HfTiN2 (space group C2/m) | r2SCAN | shear modulus G: 171 GPa | E-modulus: 424 GPa
ZrNb5C4 (space group C2/m) | LDA | shear modulus G: 118 GPa | E-modulus: 304 GPa
Sr2PdZn (space group Amm2) | r2SCAN+rVV10 | shear modulus G: 17 GPa | E-modulus: 44 GPa
NdOs2GeC (space group Cmcm) | r2SCAN | shear modulus G: 84 GPa | E-modulus: 220 GPa
Ce₂NiRu (space group P2₁/c) | r2SCAN | shear modulus G: 12 GPa | E-modulus: 34 GPa
TbAg8Al4 (space group I4/mmm) | r2SCAN | shear modulus G: 37 GPa | E-modulus: 98 GPa
Bi₃Te₂S (space group P3̄m1) | r2SCAN | shear modulus G: 14 GPa | E-modulus: 34 GPa
tetragonal thallium indium telluride | r2SCAN | shear modulus G: 13 GPa | E-modulus: 33 GPa
Ta₃Al (space group Pm3̄n) | r2SCAN+rVV10 | shear modulus G: 41 GPa | E-modulus: 114 GPa
La3InC (space group Pm-3m) | r2SCAN+rVV10 | shear modulus G: 39 GPa | E-modulus: 97 GPa
AgSc₇Hf₁₆N₁₆ (space group Fmmm) | PBEsol | shear modulus G: 103 GPa | E-modulus: 258 GPa
KBaNi₄P₄ (space group Cmmm) | r2SCAN | shear modulus G: 36 GPa | E-modulus: 92 GPa
Zn₃TeSe₂ (space group Imm2) | r2SCAN+rVV10 | shear modulus G: 28 GPa | E-modulus: 73 GPa
AuCd-type NbPt | PBEsol | shear modulus G: 121 GPa | E-modulus: 313 GPa
pyrite-type SiAs2 (space group Pa-3) | r2SCAN | shear modulus G: 57 GPa | E-modulus: 142 GPa
ScZr₃Sb₂ (space group P4/nmm) | r2SCAN | shear modulus G: 37 GPa | E-modulus: 99 GPa
Nd₂TcN₃ (space group Immm) | r2SCAN | shear modulus G: 107 GPa | E-modulus: 266 GPa
Ca2ZnN2 (space group I4/mmm) | r2SCAN+rVV10 | shear modulus G: 50 GPa | E-modulus: 126 GPa
Hf₅C₄O (space group C2/m) | r2SCAN | shear modulus G: 184 GPa | E-modulus: 440 GPa
InV₂O₅ (space group Cmcm) | r2SCAN | shear modulus G: 65 GPa | E-modulus: 173 GPa
RbCuTe₃ (space group P1̄) | r2SCAN+rVV10 | shear modulus G: 11 GPa | E-modulus: 29 GPa
Zr₂TiN (space group R3̄m) | r2SCAN | shear modulus G: 67 GPa | E-modulus: 173 GPa
HfTaSe4 (space group C2/m) | r2SCAN+D4 | shear modulus G: 25 GPa | E-modulus: 61 GPa
Co5Pt2 (space group C2/m) | r2SCAN | shear modulus G: 82 GPa | E-modulus: 219 GPa